DFT results

According to transition-state theory on r2SCAN+rVV10 (no better than guessing on published processes), the initial uptake of bis(tert-butylimido)bis(dimethylamido)molybdenum with no inhibitor on bare Mo(110) versus amorphous Si₃N₄ with 4.3 NH₂ and 4.3 NH per nm² (P_prec = 10 Pa) (remark: this method missed its lab check on sticking probabilities; first steps on ideal surfaces, not a film's selectivity; one patch of a glass that a learned potential made; the slab has a lower form; this approach missed its lab check on selectivity; uptake on Mo(110) may be too high) has a log10 of the uptake rate on Mo(110) over that on Si3N4 (150 °C) of 4.6, a log10 of the uptake rate on Mo(110) over that on Si3N4 (250 °C) of 5.5 and a log10 of the uptake rate on Mo(110) over that on Si3N4 (350 °C) of 6.0.